Simulation summary

trigonal SrFe2O6 [P-31m]
functional: DFT (r2SCAN)
V/N: 12.3 Å3/atom